With optB88-vdW//rev-vdW-DF2, we obtain for the reaction Ti(N(CH3)2)2(CH3)Cl* + H* → Ti(N(CH3)2)2Cl* + CH4* on Al-terminated Al3Ti(110) (remark: this method puts whole depositions too far uphill) a surface reaction energy ΔE, each adsorbate in its own cell of -0.60 eV.
With optB88-vdW//rev-vdW-DF2, we obtain for Ir–Cl bond scission in IrCl* to give Ir* and Cl* on O-modified Ir(111) (9.7 O adatoms per nm²) (1.03 nm² cell) (remark: this method puts whole depositions too far uphill; the layer rearranges into a higher form than its reference, and a lower one may exist; the search may have missed a lower arrangement of the layer) a surface reaction energy ΔE, each adsorbate in its own cell of 0.68 eV.
With RPBE//rev-vdW-DF2, we obtain for breakdown of Mo(CO)(NO) already adsorbed on molybdenum (110) into Mo(NO)* and CO* (remark: this method puts whole depositions too far uphill; a ligand is bound by another atom than usual) a surface reaction energy ΔE, each adsorbate in its own cell of 0.54 eV.
With r2SCAN+rVV10, we obtain for the reaction Si-O + HCl → Si-Cl + H-O of one molecule with one Si-O bond in organosilicate glass (SiCOH) with CH2 as a quarter of its bridges (modelled as Si32C16O48H32) (at one 1.63 Å bond picked as typical, with the attacked Si bonded to 3 O and 1 C, and the leaving O to 2 Si at an angle of 140° to the bond) (remark: this method missed its lab check on reaction energies; the glass is a bond-switching model; the attacked bond doesn't fully break) a net reaction energy E$_{rxn}$ (reference: molecule in vacuum and empty glass matrix, negative values favorable) of 1.02 eV.
Calculations on the reaction [C6H5N]H* + HfCp(NMe2)3 → [C6H5N]Hf(C5H5)(NMe2)2* + HNMe2 (HfCp(NMe2)3 = (cyclopentadienyl)tris(dimethylamido)hafnium) at a full inhibitor layer of aniline (bound by aniline + OH* → C6H6N* + H2O; 4.2 per nm²), less one molecule per cell, on amorphous HfO2 with 6.7 OH per nm² (1.19 nm² cell) with HSE06-D3(BJ)//r2SCAN+rVV10 (remark: not checked against measurements; one patch of a glass that a learned potential made) yield a reaction energy with the products still adsorbed, referenced to the separated reactants of 0.71 eV.
With optB88-vdW//rev-vdW-DF2, we obtain for the reaction Rh(C2H4)2(Cp)* + O* → Rh(C2H4)2* + cyclo[CH(O)CHCHCHCH]* on Rh(211) (remark: this method puts whole depositions too far uphill; a pose with a barely broken bond is lower) a surface reaction energy ΔE, each adsorbate in its own cell of -0.73 eV.
Calculations on the reaction Ru(Me-amd)(CO)* → Ru(CO)* + Me-amd* on Ru(10-11) (Me-amd: N,N'-dimethylacetamidinate) with rev-vdW-DF2 (remark: this method puts whole depositions too far uphill; close to its periodic image, so may depend on the cell's size) yield a surface reaction energy ΔE, each adsorbate in its own cell of -0.22 eV.
With r2SCAN+rVV10, we obtain for the reaction [C6H6N]* + Ru(tmm)(CO)3 → [C6H6N]Ru(tmm)(CO)2* + CO (Ru(tmm)(CO)3 = tricarbonyl(trimethylenemethane)ruthenium) at a full inhibitor layer of aniline (bound by aniline + OH* → C6H6N* + H2O; 4.5 per nm²), less one molecule per cell, on a-Al$_2$O$_3$ (7.2 OH/nm²) (1.11 nm² cell) (remark: not checked against measurements; one patch of a glass that a learned potential made; the slab has a lower form) a reaction energy with the products still adsorbed, referenced to the separated reactants of 0.93 eV and a reaction energy between isolated reactants and isolated products of 1.08 eV.
Calculations on splitting of chemisorbed SiCl$_2$I into adsorbed SiClI and a chlorine adatom on Si-terminated C54-type TiSi$_2$(111) with RPBE//rev-vdW-DF2 (remark: not checked against measurements) yield a surface reaction energy ΔE, each adsorbate in its own cell of 0.11 eV.
Calculations on the reaction Co(iPr-dad)2* → Co(CH3CH(CH3)NCHCHNC(CH3)CH3)(iPr-dad)* + H* on Al/Co-terminated CoAl(110) (iPr-dad: 1,4-diisopropyl-1,4-diazabutadiene) with optB88-vdW//rev-vdW-DF2 (remark: this method puts whole depositions too far uphill; the program warned about an electronic state) yield a surface reaction energy ΔE, each adsorbate in its own cell of -1.97 eV.
With optB88-vdW//rev-vdW-DF2, we obtain for the reaction cyclo[CH2CH2CH2CH2CH2CH2CHCH]* → cyclo[CH2CH2CH2CHCH2CH2CHCH]* + H* on Al/Ir-terminated IrAl(110) (remark: not checked against measurements) a surface reaction energy ΔE, each adsorbate in its own cell of 0.51 eV.
With rev-vdW-DF2, we obtain for the reaction SiHOC(CH3)(CHC(CH3)(O))* → acac* + SiH* on Ni/Si-terminated NiSi(010) (axes b < a < c) (acac: acetylacetonate) (remark: not checked against measurements) a surface reaction energy ΔE, each adsorbate in its own cell of -0.66 eV.
With rev-vdW-DF2, we obtain for loss of one O atom from adsorbed MoO$_2$I to the surface, forming MoOI* and O*, on Si-terminated Mo$_3$Si(110) (remark: this method puts whole depositions too far uphill) a surface reaction energy ΔE, each adsorbate in its own cell of 0.22 eV.
Calculations on the surface step CH$_3$CH(CH)NC(CH$_3$)NCH(CH$_3$)CH$_3$* + O* → CH$_3$CH(CH)NC(CH$_3$)NCH(CH$_2$)CH$_3$* + OH* on the (0001) face of cobalt with rev-vdW-DF2 (remark: not checked against measurements) yield a surface reaction energy ΔE, each adsorbate in its own cell of 0.25 eV.
Calculations on the reaction O-H* + HBpin → O-B(pin)* + H2 (HBpin = pinacolborane) on amorphous SiO2 with 4.1 OH per nm² (1.45 nm² cell) with ωB97M-V//r2SCAN+rVV10 (remark: not checked against measurements; one patch of a glass that a learned potential made; the slab has a lower form) yield a reaction energy with the products still adsorbed, referenced to the separated reactants of -0.99 eV, a reaction energy between isolated reactants and isolated products of -0.91 eV and a by-product desorption energy of 0.08 eV.
With r2SCAN+rVV10//rev-vdW-DF2, we obtain for cleavage of CH$_2$OH* into CH$_2$* and OH* on δ-Ni$_2$Si(100) terminated by Ni (axis convention b < a < c) (remark: not checked against measurements) a surface reaction energy ΔE, each adsorbate in its own cell of -0.82 eV.